{"formula": "Ge3Si", "sg": "P-4m2", "xc": "r²SCAN", "remark": "without LO-TO splitting", "highest optical phonon frequency at Γ [1/cm]": 402}